ZrCl4 adsorbed on α-quartz SiO2(0001) with 9.7 geminal silanols per nm², coverage 0.70 per nm², intact by RPBE-D3//r2SCAN+rVV10 (remark: the same calculation in r2SCAN+rVV10 missed its lab check) => binding energy to the surface (negative if bound) -0.70 eV